DFT results

At the ωB97M-V/SMD//B3LYP-D4 with 12 explicit outer waters level, the aqueous equilibrium [In(C2O4)(H2O)4]⁺ + C2O4²⁻ ⇌ [In(C2O4)2(H2O)2]⁻ + 2 H2O (ligand, in any protonation state: oxalate) (remark: this method missed its lab check; the method's mean absolute error on like measurements is 1.8 log units) shows a log10 of the stability constant at 25 °C of 4.4 and a standard reaction free energy ΔG° at 25 °C of -25.3 kJ mol⁻¹.
At the DFT (PBEsol) level, the band of the bend of OH bonded to Hf and Si (the lower in wavenumber of 2 such; one mode per cell) at the reacting site before the step Hf-O-H* + ZrCl4 → Hf-O-ZrCl3* + HCl (earlier: HfCl4 binds at O-H and loses Cl as HCl, then H2O replaces the grafted group's Cl with OH, releasing HCl (three times)) on α-cristobalite SiO2(101) with 4.9 single silanols per nm² (1.6 nm² cell) (remark: not checked against measurements; less sure, as it couples to atoms that were held; rough, from few k-points) shows an IR band intensity per simulation cell (sum over both field directions parallel to the surface) of 140 km/mol.